DFT results

r²SCAN+U run on Mn₅O₈ (201) (No. 12) (remark: perhaps lowered by a distortion) finished: γ_surf = 1.05 J m-2